{"compound": "Y2RuGa3", "space_group": "No. 166", "method": "r²SCAN", "average net Bader charge per Y atom [e]": 1.52, "average net Bader charge per Ru atom [e]": -1.15, "average net Bader charge per Ga atom [e]": -0.63}